Computed values

Formula & Space group & System & Theory & Result \\
\hline
GaN & - & N self-interstitial, charge q = +1, electron spin 1, symmetry ≈ Cs & PBEsol on HSE06 geometries & summed spin population Σρ(Ga) 0.20 electrons; summed spin population Σρ(N) 1.80 electrons \\
monoclinic InGaZnO$_{4}$ & P2/m & complex of a substitutional N impurity at the O site and a substitutional Sn impurity at the Ga site, Ga/Zn row ordering, +1 charge state, spin-1/2, at the oxygen site with 2 Ga and 2 Zn neighbors at 2.03 Å on average, near-C1 symmetry & r2SCAN on HSE06 geometries & summed spin population Σρ(Ga) -0.01 electrons; summed spin population Σρ(In) 0.00 electrons; summed spin population Σρ(N) 0.79 electrons; summed spin population Σρ(O) 0.19 electrons; summed spin population Σρ(Sn) -0.01 electrons; summed spin population Σρ(Zn) 0.03 electrons \\